Computed values

* orthorhombic Al2GeO4F2 (space group Pnma, no. 62): r²SCAN specific heat cv at 298 K 0.665 J/g·K
* monoclinic AuAsO3 (space group C2/m, no. 12): r²SCAN (remark: may be too low, without LO-TO splitting) maximum phonon frequency 760 1/cm
* orthorhombic ordered Sr0.75Ca0.25O (space group Cmmm, no. 65), holes: HSE06+SOC S (300 K, doping 1e+18 cm⁻³) 667 μV/K, S (300 K, doping 1e+19 cm⁻³) 470 μV/K, S (300 K, doping 1e+20 cm⁻³) 285 μV/K, S (300 K, doping 1e+21 cm⁻³) 148 μV/K
* melanothallite (Cu2OCl2), for T = 300 K: r²SCAN κL,a 4.2 W m-1 K-1, b-direction phonon thermal conductivity kph 5.8 W m-1 K-1, κL along c 2.5 W m-1 K-1
* Lu3NbO7 (space group P-1): r²SCAN (remark: without LO-TO splitting) highest Γ-point phonon frequency 878 1/cm
* Rb2SbF5 (space group Cmcm): HSE high-frequency dielectric constant ε∞ 2.28, index of refraction 1.51, birefringence δ 0.050, sub-bandgap reflectance 0.041, electronic polarizability 10.6 Å³ per formula unit
* monoclinic BAsO3 (space group P21/c, no. 14): r2SCAN+rVV10 NN B–O separation 1.37 Å, NN As–O separation 1.79 Å
* NaTl-type NaIn: r²SCAN maximum phonon energy 24 meV
* YAuSn (space group P63mc): PBEsol+SOC electron-phonon resistivity at 300 K 47.0 μΩ cm
* tetragonal Sr2SiO3Cl2 (space group I4/m, no. 87): r²SCAN root-mean-square displacement of Sr along one axis at 298 K 0.103 Å, root-mean-square displacement of Si along one axis at 298 K 0.075 Å, root-mean-square displacement of O along one axis at 298 K 0.097 Å, root-mean-square displacement of Cl along one axis at 298 K 0.154 Å
* δ-SrSiO3, electrons: r2SCAN+SOC S (300 K, doping 1e+18 cm⁻³) -400 μV/K, S (300 K, doping 1e+19 cm⁻³) -210 μV/K, S (300 K, doping 1e+20 cm⁻³) -67 μV/K
* rhombohedral AuSiP (space group R3m, no. 160), holes: r2SCAN+SOC (remark: The undoped crystal's own electrons and holes change the coefficient by 10 μV/K or more up to 10¹⁹ per cm³ at 900 K, and the second set's often at heavier doping and lower temperature too. Those values hang on the gap, and on giving electrons and holes the same relaxation time. r2SCAN usually makes a gap too narrow. HSE06 gives these bands a gap of 1.34 eV) S (600 K, doping 1e+18 cm⁻³) 801 μV/K, S (600 K, doping 1e+19 cm⁻³) 603 μV/K, S (600 K, doping 1e+20 cm⁻³) 405 μV/K, S (600 K, doping 1e+21 cm⁻³) 210 μV/K